Simulation summary

At the DFT (PBEsol) level, orthorhombic InGaNSb (Pmn21) shows an E_form of 0.07 eV atom⁻¹.